Calculated properties

Within G0W0@ωB97X-D3(BJ)//ωB97X-D3(BJ), gaseous AlCl3(CO) (name: carbonyltrichloroaluminium) (remark: not checked against measurements) is found to have a binding energy of the occupied level numbered 8 from the HOMO, degenerate sets counted once of 24.9 eV, a binding energy of the occupied level numbered 9 from the HOMO, degenerate sets counted once of 25.4 eV and a binding energy of the occupied level numbered 10 from the HOMO, degenerate sets counted once of 38.0 eV.